Calculated properties

Formula, Case, Theory, Remark, Share of the conduction band minimum on layer 2 from the bottom [%], Share of the conduction band minimum on layer 3 from the bottom [%]
MoSe2–WSe2–MoSe2 trilayer slab with atomic planes in the sequence AbA BcB AbA, "sites lettered from the bottom, anions in capitals, strained to a common lattice", r2SCAN+rVV10, not checked against measurements, 0.00, 50
"vdW trilayer of MoS2 (AbA, bottom), MoS2 (BaB, middle) and WS2 (AcA, top)", "sites lettered from the bottom, anions in capitals, strained to a common lattice", r2SCAN+rVV10, not checked against measurements, 100, 0.00